DFT results

trigonal ZnCdS2 [P3m1], (11-20) surface, 3.9 Å thick film
functional: GGA-PBE
ionization energy: 6.31 eV

rhombohedral SnGeSeTe [R3m], (11-20) surface, 4.2 Å thick film
functional: GGA-PBEsol
ionization energy: 4.69 eV

güggenite (Cu2MgO3), (100) surface, 8.0 Å thick film
functional: GGA-PBEsol
ionization energy: 4.56 eV

orthorhombic PtSnS4 [Imma], (110) surface, 5.1 Å thick film
functional: DFT-LDA
ionization energy: 5.83 eV

H2NiO2 [P-3m1], sheet, 1 layer
functional: HSE03
ionization energy: 4.01 eV

trigonal CdGeN2 (cadmium germanium nitride) [P3m1], (11-20) surface, 8.2 Å thick film
functional: GGA-PBEsol
ionization energy: 5.05 eV

PbGeO3 [C2/m], (001) surface, 20.1 Å film
functional: GGA-PBEsol
ionization energy: 5.33 eV

trigonal MoSeTe [P-3m1], free-standing 2D crystal, 1-layer slab
functional: revTPSS
remark: doubtful
ionization energy: 5.58 eV

brookite titania, (010) surface, 9.3 Å thick film
functional: GGA-PBE
ionization energy: 7.90 eV
experimental value: TiO2 (anatase, I41/amd): ionisation energy 7.3 eV (valence band maximum relative to vacuum)

trigonal GaInAsBi [P3m1], (11-20) surface, 8.7 Å thick film
functional: HSE03
ionization energy: 4.75 eV

CuInTe2 [I-42d], (110) surface, 6.6 Å film
functional: GGA-PBEsol
ionization energy: 4.84 eV

trigonal AlGa3As4 [P3m1], (11-20) surface, 6.0 Å thick film
functional: WC
ionization energy: 5.32 eV